Calculated properties

compound & space group & measured & theory & bulk modulus K [GPa] \\
\hline
zincblende gallium monoarsenide & F-43m & bulk modulus 78.9 GPa (zincblende, low-temperature limit) & r²SCAN & 72 \\
AlMn$_{4}$Nb & F-43m & - & r²SCAN & 115 \\
Sc$_{3}$Ni$_{2}$B$_{2}$N$_{3}$ & I4/mmm & - & r²SCAN & 215 \\
Y$_{2}$SbTe & P4/mmm & - & r2SCAN+rVV10 & 68 \\
CaBaSi & P4/nmm & - & r²SCAN & 32 \\
HfPt2Zn3 & P6/mmm & - & r²SCAN & 172 \\
ordered CuIn$_{0.5}$Ga$_{0.5}$Se$_{2}$ & I-4 & - & r²SCAN & 65 \\
manganese metagermanate & Pmma & - & r2SCAN+U & 192 \\